Simulation summary

Calculations on CdCuAl4O8 in F-43m with PBEsol (remark: doubtful) yield a density of states within about 0.4 eV of the Fermi energy of 0.253 states/eV per atom and a spin polarization near the Fermi level of -66.18 %.
With r2SCAN, we obtain for WMo3C4 in P63/mmc a density of states within about 0.4 eV of the Fermi energy of 0.329 states/eV per atom.
Calculations on cubic antiperovskite Mn3ZnC (no spin) with AM05 yield a density of states within about 0.4 eV of the Fermi energy of 1.578 states/eV per atom and a total energy relative to the ferromagnetically initialized calculation of 142.5 meV per Mn atom.
With WC, we obtain for CoPt4Al7 in P2/m (at 4 GPa) a density of states within about 0.4 eV of the Fermi energy of 0.443 states/eV per atom.
Calculations on Sc2PtCdZn2 in Amm2 with PBEsol yield a density of states within about 0.4 eV of the Fermi energy of 0.746 states/eV per atom.
With r2SCAN, we obtain for IrNi7Si8 in Cm (at 4 GPa) a density of states within about 0.4 eV of the Fermi energy of 0.241 states/eV per atom.
Calculations on Fe9Pt2Pd in P4/mmm with PBE yield a density of states within about 0.4 eV of the Fermi energy of 1.090 states/eV per atom, a spin polarization near the Fermi level of -57.89 % and a maximum spin magnetic moment on a single atom of 2.714 μ_B.
Calculations on Hf3V3Al6C10 in P-3m1 (-0.75% biaxial strain in the (0001) plane) with PBE yield a density of states within about 0.4 eV of the Fermi energy of 0.224 states/eV per atom.
With r2SCAN+D3(BJ), we obtain for Ti4S7Se in P3m1 a density of states within about 0.4 eV of the Fermi energy of 0.264 states/eV per atom.
Calculations on Fe3MnPt3Ni5 in Pmmm with LDA yield a density of states within about 0.4 eV of the Fermi energy of 0.990 states/eV per atom, a spin polarization near the Fermi level of -43.11 % and a maximum spin magnetic moment on a single atom of 3.211 μ_B.
With LDA, we obtain for Mo3TiSe8 in Pmm2 a density of states within about 0.4 eV of the Fermi energy of 0.354 states/eV per atom.
Calculations on ζ-Mn2N in Pbcn (-1.2% uniaxial strain along [001]) with PW91 yield a density of states within about 0.4 eV of the Fermi energy of 0.909 states/eV per atom, a spin polarization near the Fermi level of 5.93 % and a maximum spin magnetic moment on a single atom of 1.913 μ_B. Experiment gives unstrained Mn2N (orthorhombic, Pbcn) an ordered moment of 1.6 μB (for Mn, 120 K).
With WC, we obtain for Hf2TiVO8 in P2 (remark: doubtful) a density of states within about 0.4 eV of the Fermi energy of 0.270 states/eV per atom and a spin polarization near the Fermi level of 98.93 %.
With LDA, we obtain for Ba3FeN3 in P63/m a density of states within about 0.4 eV of the Fermi energy of 0.438 states/eV per atom and a maximum spin magnetic moment on a single atom of 1.259 μ_B.
Calculations on TaNb5CN5 in P3m1 with PBEsol yield a density of states within about 0.4 eV of the Fermi energy of 0.439 states/eV per atom.
Calculations on CoNi5O6 in P-3m1 (-1.2% biaxial strain in the (0001) plane) with PBEsol yield a density of states within about 0.4 eV of the Fermi energy of 0.306 states/eV per atom, a spin polarization near the Fermi level of -53.04 %, a maximum spin magnetic moment on a single atom of 2.322 μ_B, an energy relative to the unstrained structure of 1.963 meV atom⁻¹ and a mean biaxial stress (tension positive) of -2.703 GPa.